1. Pd2CuAl (Pmmm, No. 47): HSEsol calculated energy band gap 0.00 eV
2. PtZn3 (I4/mmm, No. 139), (100) facet, thickness t = 9.5 Å: HSE calculated energy band gap 0.00 eV
3. HgInPSe (R3m), (11-20) surface, 10.5 Å film: WC calculated energy band gap 0.94 eV
4. CaYAgTe3 (Cmcm, No. 63): HSE calculated energy band gap 1.39 eV